NaCuO2 [Cmcm], ion: Na, by: vacancy, directions: 1
functional: r²SCAN (on a learned potential's structures, which DFT didn't relax again where its forces were small, with any size correction from that potential's own relaxations)
sodium vacancy migration energy: 0.01 eV

Na<sub>2</sub>NiO<sub>2</sub> [Immm], ion: Na, by: vacancy, directions: 1
functional: r²SCAN (on a learned potential's structures, which DFT didn't relax again where its forces were small, with any size correction from that potential's own relaxations)
sodium vacancy migration energy: 0.08 eV